Computed values

Task: estimate the r²SCAN result for LaIrAuAl5 (space group Imm2).
Answer: electrons per atom (filled shells, Au 5d) 9.5, band centre from the Fermi level (filled shells, Au 5d) -6.37 eV, electrons per atom (filled shells, Al 3p) 2.1 and band centre from the Fermi level (filled shells, Al 3p) -3.80 eV

Q: What does r²SCAN give for La3YPt4 (space group P-1)?
A: The electrons per atom (filled shells, Pt 5d) is 9.0 and the band centre from the Fermi level (filled shells, Pt 5d) is -3.40 eV.

Q: What does r2SCAN+rVV10 give for orthorhombic BaCuScTe₂S (space group #63)?
A: The electrons per atom (filled shells, Te 5s) is 1.8, the band centre from the valence band top (filled shells, Te 5s) is -11.01 eV, the electrons per atom (filled shells, Te 5p) is 5.0, the band centre from the valence band top (filled shells, Te 5p) is -2.59 eV, the electrons per atom (filled shells, S 3p) is 5.1 and the band centre from the valence band top (filled shells, S 3p) is -3.72 eV.

Task: estimate the r²SCAN result for Ir6ZnGa5 (space group Cmmm).
Answer: electrons per atom (filled shells, Ga 4p) 2.2 and band centre from the Fermi level (filled shells, Ga 4p) -5.48 eV

Task: estimate the r2SCAN+rVV10 result for triclinic C₉H₁₃FN₆O₃ (space group #2).
Answer: electrons per atom (filled shells, C 2p) 2.3, band centre from the valence band top (filled shells, C 2p) -5.78 eV, electrons per atom (filled shells, H 1s) 0.5, band centre from the valence band top (filled shells, H 1s) -6.79 eV, electrons per atom (filled shells, O 2p) 4.8 and band centre from the valence band top (filled shells, O 2p) -3.66 eV

Task: estimate the r²SCAN result for rhombohedral CaAl₂GeO₆ (space group #148).
Answer: electrons per atom (filled shells, O 2p) 5.1 and band centre from the valence band top (filled shells, O 2p) -2.02 eV

Q: What does r2SCAN+U give for orthorhombic LaTiF₆ (lanthanum titanium fluoride) (space group #71)?
A: The electrons per atom (filled shells, F 2p) is 5.5 and the band centre from the valence band top (filled shells, F 2p) is -5.70 eV.

Task: estimate the r2SCAN+rVV10 result for triclinic C₄₀H₂₄F₄N₂O₈Rh₂ (space group #2).
Answer: electrons per atom (filled shells, C 2p) 2.6, band centre from the valence band top (filled shells, C 2p) -5.89 eV, electrons per atom (filled shells, O 2p) 4.6, band centre from the valence band top (filled shells, O 2p) -5.21 eV, electrons per atom (filled shells, F 2p) 5.0 and band centre from the valence band top (filled shells, F 2p) -7.02 eV

Q: What does r²SCAN give for Zr3Fe2Pd2As4 (space group Pm)?
A: The electrons per atom (filled shells, As 4s) is 1.6, the band centre from the Fermi level (filled shells, As 4s) is -12.00 eV, the electrons per atom (filled shells, As 4p) is 3.8 and the band centre from the Fermi level (filled shells, As 4p) is -4.06 eV.

Task: estimate the r²SCAN result for tetragonal Zr-Ir-Al compound ZrIrAl₅ (space group #123).
Answer: electrons per atom (filled shells, Zr 4d) 3.5, band centre from the Fermi level (filled shells, Zr 4d) -2.74 eV, electrons per atom (filled shells, Ir 5d) 8.3, band centre from the Fermi level (filled shells, Ir 5d) -4.01 eV, electrons per atom (filled shells, Al 3p) 2.1 and band centre from the Fermi level (filled shells, Al 3p) -4.08 eV

Q: What does r²SCAN give for orthorhombic YSc₃Se₄ (yttrium scandium selenide) (space group #65)?
A: The electrons per atom (filled shells, Y 4d) is 2.3, the electrons per atom (filled shells, Sc 3d) is 2.0, the band centre from the Fermi level (filled shells, Sc 3d) is -3.15 eV, the electrons per atom (filled shells, Se 4p) is 4.7 and the band centre from the Fermi level (filled shells, Se 4p) is -5.32 eV.

Q: What does r2SCAN+rVV10 give for tetragonal CaLa₂BiN (calcium lanthanum bismuth nitride) (space group #123)?
A: The electrons per atom (filled shells, La 5d) is 2.1, the band centre from the Fermi level (filled shells, La 5d) is -2.45 eV, the electrons per atom (filled shells, La 4f) is 0.2, the band centre from the Fermi level (filled shells, La 4f) is -2.28 eV, the electrons per atom (filled shells, Bi 6s) is 1.6 and the band centre from the Fermi level (filled shells, Bi 6s) is -11.49 eV.

Task: estimate the r²SCAN result for cubic Mn-Fe compound Mn₁₇Fe₁₂ (space group #217).
Answer: electrons per atom (filled shells, Mn 3d) 5.6, band centre from the Fermi level (filled shells, Mn 3d) -2.97 eV, electrons per atom (filled shells, Fe 3d) 6.8 and band centre from the Fermi level (filled shells, Fe 3d) -2.82 eV

Task: estimate the r²SCAN result for hexagonal Mg-Fe-Sn compound MgFe₆Sn₆ (space group #191).
Answer: electrons per atom (filled shells, Fe 3d) 6.8, band centre from the Fermi level (filled shells, Fe 3d) -2.88 eV, electrons per atom (filled shells, Sn 5s) 1.5, band centre from the Fermi level (filled shells, Sn 5s) -8.01 eV, electrons per atom (filled shells, Sn 5p) 3.1 and band centre from the Fermi level (filled shells, Sn 5p) -3.85 eV

Q: What does r²SCAN give for rhombohedral Sc(H₂PO₄)₃ (space group #161)?
A: The electrons per atom (filled shells, Sc 3d) is 1.1, the band centre from the valence band top (filled shells, Sc 3d) is -3.20 eV, the electrons per atom (filled shells, H 1s) is 0.3, the band centre from the valence band top (filled shells, H 1s) is -7.53 eV, the electrons per atom (filled shells, P 3p) is 1.1 and the band centre from the valence band top (filled shells, P 3p) is -5.14 eV.

Q: What does r2SCAN+rVV10 give for monoclinic C₇H₇ClN₄ (space group #14)?
A: The electrons per atom (filled shells, C 2p) is 2.6, the band centre from the valence band top (filled shells, C 2p) is -5.65 eV, the electrons per atom (filled shells, H 1s) is 0.6, the band centre from the valence band top (filled shells, H 1s) is -6.42 eV, the electrons per atom (filled shells, N 2p) is 3.3 and the band centre from the valence band top (filled shells, N 2p) is -4.51 eV.

Q: What does r²SCAN give for orthorhombic Y-Rh-Pt compound Y₅RhPt₂ (space group #55)?
A: The electrons per atom (filled shells, Y 4d) is 2.0, the band centre from the Fermi level (filled shells, Y 4d) is -2.31 eV, the electrons per atom (filled shells, Rh 4d) is 8.4, the band centre from the Fermi level (filled shells, Rh 4d) is -3.02 eV, the electrons per atom (filled shells, Pt 5d) is 9.0 and the band centre from the Fermi level (filled shells, Pt 5d) is -3.57 eV.

Q: What does r2SCAN+rVV10 give for C3H6MnN4O4 (space group Pca21)?
A: The electrons per atom (filled shells, N 2p) is 3.1, the band centre from the valence band top (filled shells, N 2p) is -5.14 eV, the electrons per atom (filled shells, H 1s) is 0.5 and the band centre from the valence band top (filled shells, H 1s) is -7.70 eV.

Q: What does r²SCAN give for monoclinic Ba-Ca-Ga compound BaCa₂Ga₂ (space group #12)?
A: The electrons per atom (filled shells, Ba 5p) is 6.0, the band centre from the Fermi level (filled shells, Ba 5p) is -14.18 eV, the electrons per atom (filled shells, Ga 4s) is 1.4, the band centre from the Fermi level (filled shells, Ga 4s) is -5.86 eV, the electrons per atom (filled shells, Ga 4p) is 3.0 and the band centre from the Fermi level (filled shells, Ga 4p) is -1.48 eV.

Q: What does r2SCAN+rVV10 give for trigonal Cs₃RbCd₂Cl₈ (cesium rubidium cadmium chloride) (space group #164)?
A: The electrons per atom (filled shells, Cs 5p) is 6.0, the band centre from the valence band top (filled shells, Cs 5p) is -6.20 eV, the electrons per atom (filled shells, Rb 4p) is 6.0, the band centre from the valence band top (filled shells, Rb 4p) is -8.33 eV, the electrons per atom (filled shells, Cd 4d) is 10 and the band centre from the valence band top (filled shells, Cd 4d) is -6.20 eV.

Task: estimate the r2SCAN+U result for 1T-Li₂NiO₂.
Answer: electrons per atom (filled shells, Ni 3d) 8.2, band centre from the valence band top (filled shells, Ni 3d) -2.69 eV, electrons per atom (filled shells, O 2p) 5.4 and band centre from the valence band top (filled shells, O 2p) -2.37 eV

Task: estimate the r²SCAN result for monoclinic Ba₂Mn₅Ge₄ (barium manganese germanide) (space group #12).
Answer: electrons per atom (filled shells, Ba 5p) 6.0, band centre from the Fermi level (filled shells, Ba 5p) -13.73 eV, electrons per atom (filled shells, Mn 3d) 5.6, band centre from the Fermi level (filled shells, Mn 3d) -3.11 eV, electrons per atom (filled shells, Ge 4s) 1.6 and band centre from the Fermi level (filled shells, Ge 4s) -8.45 eV

Task: estimate the r²SCAN result for hexagonal Hf₂CP (space group #194).
Answer: electrons per atom (filled shells, Hf 5d) 2.9, electrons per atom (filled shells, C 2p) 3.4, band centre from the Fermi level (filled shells, C 2p) -3.40 eV, electrons per atom (filled shells, P 3p) 3.8 and band centre from the Fermi level (filled shells, P 3p) -3.38 eV

Q: What does r²SCAN give for SrRh2Zn (space group R-3m)?
A: The electrons per atom (filled shells, Rh 4d) is 8.6, the band centre from the Fermi level (filled shells, Rh 4d) is -2.15 eV, the electrons per atom (filled shells, Zn 3d) is 10 and the band centre from the Fermi level (filled shells, Zn 3d) is -7.00 eV.

Task: estimate the r²SCAN result for CaBi2O5 (space group Cmcm).
Answer: electrons per atom (filled shells, Bi 6s) 1.4, band centre from the Fermi level (filled shells, Bi 6s) -9.15 eV, electrons per atom (filled shells, Bi 6p) 1.2, band centre from the Fermi level (filled shells, Bi 6p) -4.79 eV, electrons per atom (filled shells, O 2p) 5.0 and band centre from the Fermi level (filled shells, O 2p) -3.23 eV

Q: What does r²SCAN give for rhombohedral Au-Zn-Al compound Au₅Zn₅Al₂ (space group #166)?
A: The electrons per atom (filled shells, Au 5d) is 9.7, the band centre from the Fermi level (filled shells, Au 5d) is -5.41 eV, the electrons per atom (filled shells, Zn 3d) is 10, the band centre from the Fermi level (filled shells, Zn 3d) is -7.85 eV, the electrons per atom (filled shells, Al 3p) is 3.0 and the band centre from the Fermi level (filled shells, Al 3p) is -4.02 eV.

Q: What does r²SCAN give for Y4SbPS2 (space group P2/m)?
A: The electrons per atom (filled shells, Y 4d) is 2.1, the electrons per atom (filled shells, Sb 5s) is 1.4, the band centre from the Fermi level (filled shells, Sb 5s) is -9.90 eV, the electrons per atom (filled shells, Sb 5p) is 3.8, the band centre from the Fermi level (filled shells, Sb 5p) is -2.87 eV and the electrons per atom (filled shells, P 3p) is 4.0.

Q: What does r²SCAN give for tetragonal Ba₂Mg₄AgGe₃ (barium magnesium silver germanide) (space group #115)?
A: The electrons per atom (filled shells, Ba 5p) is 6.0, the band centre from the Fermi level (filled shells, Ba 5p) is -13.83 eV, the electrons per atom (filled shells, Ag 4d) is 9.9, the band centre from the Fermi level (filled shells, Ag 4d) is -5.44 eV, the electrons per atom (filled shells, Ge 4s) is 1.7 and the band centre from the Fermi level (filled shells, Ge 4s) is -8.14 eV.

Q: What does r2SCAN+rVV10 give for triclinic C₂₀H₁₆N₄O₁₆Pr₂ (space group #2)?
A: The electrons per atom (filled shells, C 2p) is 2.4, the band centre from the valence band top (filled shells, C 2p) is -5.04 eV, the electrons per atom (filled shells, O 2p) is 4.8 and the band centre from the valence band top (filled shells, O 2p) is -3.39 eV.

Q: What does r²SCAN give for CaYGa (space group Cmcm)?
A: The electrons per atom (filled shells, Y 4d) is 2.0, the band centre from the Fermi level (filled shells, Y 4d) is -1.44 eV, the electrons per atom (filled shells, Ga 4s) is 1.2, the band centre from the Fermi level (filled shells, Ga 4s) is -6.18 eV, the electrons per atom (filled shells, Ga 4p) is 2.6 and the band centre from the Fermi level (filled shells, Ga 4p) is -1.95 eV.

Task: estimate the r²SCAN result for Nb2VRu3 (space group P4/mmm).
Answer: electrons per atom (filled shells, Nb 4d) 4.1, band centre from the Fermi level (filled shells, Nb 4d) -2.78 eV, electrons per atom (filled shells, V 3d) 3.8, band centre from the Fermi level (filled shells, V 3d) -2.98 eV, electrons per atom (filled shells, Ru 4d) 7.3 and band centre from the Fermi level (filled shells, Ru 4d) -3.09 eV

Task: estimate the r2SCAN+U result for triclinic Li₂MnV(PO₄)₂F₂ (space group #2).
Answer: electrons per atom (filled shells, O 2p) 5.1, band centre from the valence band top (filled shells, O 2p) -4.46 eV, electrons per atom (filled shells, F 2p) 5.7 and band centre from the valence band top (filled shells, F 2p) -5.38 eV